Calculated properties

Formula	Space group	System	Functional	Remark	Substitution energy [eV]
chalcopyrite CuBSe2	I-42d, tetragonal	substitutional germanium impurity at the copper site (GeCu), 1/10 substitution	DFT (LDA)	doubtful: it includes the strain energy of another functional's geometry	3.14